{"compound": "the product complex of the gas-phase ligand exchange Nb(N(CH3)2)5 + AlH(CH3)2 → NbH(N(CH3)2)4 + Al(N(CH3)2)(CH3)2", "system": "singlet", "method": "ωB97X-D3(BJ)", "Nb–N distance (bond broken in the reaction) [Å]": 2.36, "Mayer bond index of the Nb-N bond that the reaction cleaves": 0.43, "Al–H distance (bond broken in the reaction) [Å]": 2.47, "Mayer bond index of the Al-H bond that the reaction cleaves": 0.00, "d(Nb–H) for the bond formed by the reaction [Å]": 1.72, "Nb-H MBO (bond formed on reaction)": 0.85}